First-principles data

| crystal | symmetry | system | method | remark | result |
|---|---|---|---|---|---|
| pristine (111) facet of Ir | - | ordered monolayer of the thiol C12H23F3S (R-SH → RS* + ½ H2, R = 12,12,12-trifluorododecyl) | r²SCAN+rVV10 on rev-vdW-DF2 geometries | not checked against measurements; a thicker slab probably binds a little more strongly; a small difference, which magnifies errors | energy change per molecule added on taking the packing density from 3.14 to 3.93 per nm² (negative if energy is released) -2.9 eV; energy change per molecule added on taking the packing density from 3.93 to 4.49 per nm² (negative if energy is released) -2.2 eV |
| a-Ga-Zn-O (cation ratio Ga:Zn = 5:1) | - | Zn atom (bonded to 4 O; 3.85 Å from the defect) at an O vacancy holding two H (charge +2; as one H on metal and a hydroxyl; the missing O was bonded to 3 Ga; nearest metals Ga at 1.9 Å, Ga at 2.0 Å, Ga at 2.1 Å, Zn at 3.0 Å and Ga at 3.1 Å) | r2SCAN | not checked against measurements; a learned potential made the glass; without the cell's charged background, about 0.2 eV higher per unit of positive charge; with the core hole its sign may differ | initial-state contribution to the Zn 1s binding energy shift from the average over Zn atoms in the defect-free film -0.20 eV; initial-state Zn 1s core-level shift (CLS) from the same atom's binding energy in the pristine structure -0.11 eV |
| short-circuited HfN(111)/wz-Zn0.67Mg0.33O(0001)/HfN(111) heterostructure with each electrode terminated by its N plane | - | t = 8 cation layers, ordered zigzag chains of minority cations, HfN (B1) strained to film, monodomain, abrupt interfaces, layers numbered along +P | r²SCAN+rVV10 | not checked against measurements; an electrode reconstructed | out-of-plane polar offset Δz(cation–anion) at cation plane 1 0.57 angstrom; out-of-plane polar offset Δz(cation–anion) at cation plane 2 0.59 angstrom; out-of-plane polar offset Δz(cation–anion) at cation plane 3 0.59 angstrom; out-of-plane polar offset Δz(cation–anion) at cation plane 4 0.59 angstrom; out-of-plane polar offset Δz(cation–anion) at cation plane 5 0.59 angstrom; out-of-plane polar offset Δz(cation–anion) at cation plane 6 0.59 angstrom |
| titanium carbide TiC | Fm-3m, #225 | Sn dissolved, rich limits from the elemental reference phases or the onset of spontaneous vacancy formation, neglecting secondary compound phases | r2SCAN | this method missed its lab check | equilibrium activation energy for diffusion by the C vacancy mechanism, relative to its most stable site (Ti-rich limit) 3.62 eV; activation energy for C-vacancy-mediated diffusion at equilibrium under C-rich conditions, referenced to the most stable site 6.02 eV |
| Ru(0001)-p(2×2)-O (θ = 1/4, hcp sites) | - | Co atom (in C12H9Co2O6; bonded to 5 C, and to 2 Ru of the surface) of reacted dicobalt hexacarbonyl tert-butylacetylene (split into C12H9Co2O6 (on O and Ru) and H (on Ru)), surface coverage 0.57 nm⁻² | PBEsol ΔSCF on r²SCAN+rVV10 geometries | its lab check passed, but had no case like this; its calibration, in a metal, may not carry over; other products may be lower; less sure for a transition metal in a compound | Co 2p3/2 binding energy (referenced to the Fermi level, calibrated to one measured line) 779.34 eV |
| wet chemical oxidation of the Si-Si bond of SiH(OH)2-SiH3 (Si cluster model) with aqueous H2SO5 | - | concerted oxidation pathway, 3 extra explicit waters, 1 mol L⁻¹ pre-associated etchant | LC-ωPBE-D3(BJ)/SMD//B3LYP-D4 | this method missed its lab check; the change with temperature is unreliable | log10 of the Eyring rate constant per bond (s⁻¹) at 80 °C and 1 M preassociated etchant -0.9; log10 of the Eyring rate constant per bond (s⁻¹) at 130 °C and 1 M preassociated etchant -0.4 |
| SiO2/4H-SiC stack with (0001) and (000-1) interfaces (model 4) | - | C atom (bonded to 1 H at 1.07 Å and 3 Si at 1.82 to 1.85 Å; bonded to the added H; 1.5 Å into the 4H-SiC from the interface at the Si face (0001) of 4H-SiC) at a regular C-C bond with added 2 H (charge 0; 0.6 Å into the 4H-SiC from the interface at the Si face (0001) of 4H-SiC) in a stack | r²SCAN ΔSCF on HSE06 geometries | atoms' shifts narrowly missed their lab check; one small model of the interface; the named bond stays whole, and another breaks | EB(C 1s) − ⟨EB⟩(C 1s inside defect-free 4H-SiC) -0.33 eV |
| niobium boride NbB2 | P6/mmm, #191 | vacancy-assisted Mn migration, Nb-site substitutional–vacancy pair, vacancy also on the Nb site | PBEsol on r²SCAN geometries | not checked against measurements | solute–vacancy binding enthalpy at 0 K (positive when the pair is bound) -0.01 eV |
| gas-phase ligand exchange Ti(N(CH3)2)2Cl2 + BH3 → TiH(N(CH3)2)2Cl + BH2Cl | - | - | ωB97X-D3(BJ) | - | length of the newly formed Ti–H bond in the first product 1.70 angstrom; Ti–H Mayer bond order in the first product (new bond) 0.93; first product's Hirshfeld charge on titanium 0.43 e |
| hexagonal BN | - | B_N, at the measured lattice, charge +1, spin 1/2, about C1 symmetry, nucleus: N with 3 B at 1.44 to 1.47 Å, 2.81 Å from the atom with the most spin | HSE06 | the state is in doubt | p-projected spin magnetization within the atom's PAW sphere 0.026 electrons |
| Ge(100)-(2×1), with one H on each dimer atom | - | O atom (in Cl2MoO2; bonded to Mo, and to Ge of the surface) of reacted MoO2Cl2 (inserted into a surface Ge-Ge bond), coverage 0.78 per nm² | r²SCAN on r²SCAN+rVV10 geometries | other products may be lower | Bader effective charge of oxygen in the ground state -1.09 e |
| β-Ga2O3 (C2/m) with Se on 4.17% of the Ga sites (1.6×10²¹ cm⁻³) | - | periodic array of neutral dopants, site beside 4 O, at the undoped r2SCAN lattice, site symmetry m, no spin-orbit coupling | TASK on r²SCAN geometries | not checked against measurements; another form is close in energy, and other methods may prefer it; one dopant per cell can't show mixed charge states | ratio of free-carrier concentration in the host bands to dopant concentration 0.00 |